formula	space group	functional	total magnetic moment per atom [μB/atom]
RbKAl₂Ta₂O₆F₆	Cm	DFT (r2SCAN)	0.00
NaBeAlTe₃	C2/c	r2SCAN+rVV10	0.00
LaIr₂Ga₂	P4/nmm	DFT (r2SCAN)	0.00
Zr2MoRe2Os	Cmcm	DFT (r2SCAN)	0.00